[r2SCAN+D3(BJ)] 4Hb-tantalum diselenide (P63/mmc), Au replacing Ta (AuTa) (site 1 of 2), 6.25% Au substitution (remark: doubtful: the cells may differ in a second way, such as a distortion that only some of them made, so their differences needn't come from the stated change): D(E) averaged from about 0.4 eV below to about 0.4 eV above EF = 0.512 states/eV per atom
[rMS-RPBEl] tetragonal Zr2Ni2Au (P4/mbm), Ti replacing Zr (TiZr), on 1 of 12 sublattice sites: D(E) averaged from about 0.4 eV below to about 0.4 eV above EF = 0.685 states/eV per atom
[MGGAC] La2Ir6Zn (P-3m1): D(E) averaged from about 0.4 eV below to about 0.4 eV above EF = 0.699 states/eV per atom
[r2SCAN+rVV10] monoclinic TiMo2Al8 (Cm), Cr replacing Mo (CrMo) (next to 12 Al), on 1 of 10 sublattice sites: D(E) averaged from about 0.4 eV below to about 0.4 eV above EF = 0.421 states/eV per atom
[HSE06 hybrid DFT] tetragonal AgInGa2 (P4/mmm), neutral In-on-Ag antisite defect (InAg), 32 atoms/cell: D(E) averaged from about 0.4 eV below to about 0.4 eV above EF = 0.317 states/eV per atom
[DFT (PBEsol)] monoclinic CoNi2Cu5 (Pm): D(E) averaged from about 0.4 eV below to about 0.4 eV above EF = 0.829 states/eV per atom, spin polarization near the Fermi level = -45.81 %, largest atomic spin magnetic moment = 1.630 μ_B
[DFT (PBEsol)] tetragonal FePt4Ni3 (I4/mmm), neutral Pt-on-Fe antisite defect (PtFe), 32 atoms/cell: D(E) averaged from about 0.4 eV below to about 0.4 eV above EF = 1.263 states/eV per atom, spin polarization near the Fermi level = -27.99 %, total spin magnetic moment of the cell = 22.57 μ_B, largest atomic spin magnetic moment = 3.120 μ_B
[r2SCAN+D3(BJ)] trigonal HfSeTe (P3m1), Br replacing Se (BrSe) (site 1 of 4), on 1 of 16 sublattice sites: D(E) averaged from about 0.4 eV below to about 0.4 eV above EF = 0.235 states/eV per atom
[DFT-LDA] Rh2Sn3Pb (Fmm2): D(E) averaged from about 0.4 eV below to about 0.4 eV above EF = 0.454 states/eV per atom
[HSE06 hybrid DFT] hexagonal Zr3SnTe8 (P63mc), neutral Zr interstitial (Zr(i)), 24 atoms/cell: D(E) averaged from about 0.4 eV below to about 0.4 eV above EF = 0.269 states/eV per atom
[DFT-LDA] monoclinic Fe3Co4Ni5 (P2/m): D(E) averaged from about 0.4 eV below to about 0.4 eV above EF = 0.979 states/eV per atom, spin polarization near the Fermi level = -40.77 %, largest atomic spin magnetic moment = 2.642 μ_B
[BLYP] tetragonal Pt8Al21 (I41/a), Ga replacing Pt (GaPt) (10-fold site), on 1 of 16 sublattice sites: D(E) averaged from about 0.4 eV below to about 0.4 eV above EF = 0.230 states/eV per atom
[TM] L12 VIr3, In replacing Ir (In(Ir)), on 1 of 24 sublattice sites: D(E) averaged from about 0.4 eV below to about 0.4 eV above EF = 0.679 states/eV per atom
[r2SCAN meta-GGA] hexagonal CaLaPt4Sn2 (P-6m2), neutral Ca interstitial (Ca(i)), 32 atoms/cell: D(E) averaged from about 0.4 eV below to about 0.4 eV above EF = 0.414 states/eV per atom
[GAM] tetragonal Ti2Ir6B (P4/mmm), neutral Ir-on-Ti antisite defect (IrTi), 36 atoms/cell: D(E) averaged from about 0.4 eV below to about 0.4 eV above EF = 0.642 states/eV per atom
[r2SCAN+SOC] tetragonal La3Ti2N6 (I4/mmm): D(E) averaged from about 0.4 eV below to about 0.4 eV above EF = 0.300 states/eV per atom